DFT results

DFT (PBEsol) gives Au1 Cu2 Mg1 in P4/mmm an average volume per atom of 14 Å³ per atom.

PET-OMAD-S (machine-learned potential) gives half-Heusler TiIrSb in F-43m an incompressibility of 178 GPa.

r²SCAN+rVV10 gives V7Cr in P-4m2 an average volume per atom of 13 Å³ per atom.

DFT (PBEsol) gives stannite Cu2ZnSiTe4 in I-42m (P = 1.5 GPa) an average volume per atom of 25 Å³ per atom.

PET-MAD-S 1.6 (machine-learned potential) predicts that Cd1 Cs2 Te2 in Ibam (remark: without LO-TO splitting) has a highest-frequency Γ mode without LO–TO splitting of 152 cm⁻¹.

r2SCAN meta-GGA gives Ir5GaAl4 in P4/mmm an average volume per atom of 13 Å³ per atom.

DFT (PBEsol) predicts that Cu4 Hg1 in I4/m (remark: without LO-TO splitting) has a highest-frequency Γ mode without LO–TO splitting of 203 cm⁻¹.

HSE06 hybrid DFT predicts that Cd1 Mg1 S2 in Pmn2_1 has a calculated bandgap energy of 3.0 eV.

r²SCAN+SOC gives Zn5S4Te in R3m a hole conductivity effective mass (directional harmonic mean) of 0.282 m₀.

AM05 gives CaMgRh2N2 in P4/mmm (remark: doubtful: it includes the strain energy of another functional's geometry) a formation energy from the elements of -0.4 eV/atom.

r2SCAN meta-GGA predicts that Ba2 Cu1 Ge6 Ni1 in Amm2 has a DOS within ~0.2 eV of EF of 0.328 states/eV per atom.

r2SCAN meta-GGA predicts that B1 Rh2 Ru1 Sc1 in P4/mmm has a DOS within ~0.2 eV of EF of 0.478 states/eV per atom, a direction-averaged Drude plasma frequency of 4.148 eV, a Drude ħω_p (ab-plane component) of 3.755 eV, a c-axis Drude plasma frequency of 4.838 eV, a (ρλ)_avg over directions of 13.47 10⁻¹⁶ Ω m² and an in-plane ρλ product of 16.02 10⁻¹⁶ Ω m².

AM05+SOC gives ZrTiFe4 in F-43m (remark: doubtful) a DOS within ~0.2 eV of EF of 0.877 states/eV per atom, a largest on-site spin moment of 1.920 μB and a maximum absolute site-resolved orbital moment m_orb of 0.046 μB.

GFN1-xTB (tight binding) predicts that Al1 As3 Ga3 P1 in P3m1 (+2% (0001) biaxial strain, out-of-plane dimension fixed) has a lowest zone-center optical phonon frequency (negative if imaginary) of 43.58 cm⁻¹.

rVV10 gives SnB2O3Cl2 in P31m an incompressibility of 92 GPa.

HSE06 hybrid DFT predicts that Al1 Ga1 N2 in R-3m has a calculated minimum direct band gap of 4.334 eV.

PBEsol+DMFT predicts that Co1 Ni1 in Pm-3m has a maximum long-time d-shell magnetic moment in the paramagnetic phase of 1.594 μB and a largest equal-time local magnetic moment of any d shell of 1.847 μB.

r²SCAN+SOC predicts that corundum-type Mn2O3 in R-3c has a net magnetization of 1.6 μB/atom.

r2SCAN meta-GGA gives Ba2 N1 P2 Sc2 in I4/mmm (remark: doubtful: it relaxed to a cell whose proportions differ from the given one's by over 8%) a formation energy from the elements of -1.5 eV/atom.

r2SCAN meta-GGA gives Al1 Ga2 P2 Sb1 in Cm (-2% (100) biaxial strain) an average volume per atom of 22 Å³ per atom.

DSH predicts that Al2 B2 In1 N5 in Imm2 has a calculated bandgap energy of 4.0 eV.

optB86b-vdW gives In1 Mg4 Zn2 in R-3m a DOS within ~0.2 eV of EF of 0.386 states/eV per atom.

r²SCAN+rVV10 predicts that FeTaF6 in Fm-3m (+2% uniaxial strain along [001], other dimensions held) has a net magnetization of 0.4 μB/atom.

optPBE-vdW gives Ga1 Mg3 in Pm-3m a formation energy from the elements of -0.1 eV/atom.